{"compound": "HCOOH* → HCOO* + H* on Ru(10-11)", "method": "harmonic transition-state theory on optB88-vdW//rev-vdW-DF2", "remark": "the same calculation in rev-vdW-DF2 missed its lab check on barriers", "log10 of the forward rate coefficient in s⁻¹ at 200 °C": 11.8, "log10 of the forward rate coefficient in s⁻¹ at 300 °C": 12.3, "log10 of the forward rate coefficient in s⁻¹ at 400 °C": 12.7, "log₁₀(k_−1/s⁻¹), reverse step, per site with θ = 1 for each reacting adsorbate, T = 300 °C": 1.3, "base-10 logarithm of the reactive sticking coefficient at 300 °C": 0.0}
{"compound": "the reaction H2* + F* → HF* + H* on Mo(110)", "method": "harmonic transition-state theory on RPBE//rev-vdW-DF2", "remark": "probably too high; only an estimate, as no saddle converged", "log10 of the forward rate coefficient in s⁻¹ per surface site at 200 °C, for unit coverages of the reactants": 7.7, "log10 of the forward rate coefficient in s⁻¹ per surface site at 300 °C, for unit coverages of the reactants": 8.8, "log10 of the forward rate coefficient in s⁻¹ per surface site at 400 °C, for unit coverages of the reactants": 9.6, "log₁₀(k_−1/s⁻¹), reverse step, per site with θ = 1 for each reacting adsorbate, T = 300 °C": 12.9}
{"compound": "reaction Rh(acac)(cod)* → Rh(cod)* + acac* on Rh(211)", "system": "acac: acetylacetonate, cod: 1,5-cyclooctadiene", "method": "harmonic transition-state theory on rev-vdW-DF2", "remark": "this method missed its lab check on barriers; DFT didn't follow the whole path", "log10 of the forward rate coefficient in s⁻¹ at 200 °C": 10.3, "log10 of the forward rate coefficient in s⁻¹ at 300 °C": 10.8, "log10 of the forward rate coefficient in s⁻¹ at 400 °C": 11.2, "log₁₀(k_−1/s⁻¹), reverse step, per site with θ = 1 for each reacting adsorbate, T = 300 °C": -2.6, "base-10 logarithm of the reactive sticking coefficient at 300 °C": 0.0}
{"compound": "the reaction IrO(chd)* → IrO* + chd* on Ir(211)", "system": "chd: 1,3-cyclohexadiene", "method": "harmonic transition-state theory on r2SCAN+rVV10//rev-vdW-DF2", "remark": "the same calculation in rev-vdW-DF2 missed its lab check on barriers; DFT didn't follow the whole path", "log10 of the forward rate coefficient in s⁻¹ at 200 °C": 12.0, "log10 of the forward rate coefficient in s⁻¹ at 300 °C": 12.1, "log10 of the forward rate coefficient in s⁻¹ at 400 °C": 12.2, "log₁₀(k_−1/s⁻¹), reverse step, per site with θ = 1 for each reacting adsorbate, T = 300 °C": 1.2}